DFT results

When the reaction Zr(OH)3* + F* → Zr vacancy + ZrF(OH)3(g) at a top Zr atom (originally bonded to 6 F) on ZrF4(100) in the β phase (1.54 nm² supercell) is calculated with r2SCAN+rVV10 (remark: not checked against measurements), the desorption energy of the etch product is 4.17 eV.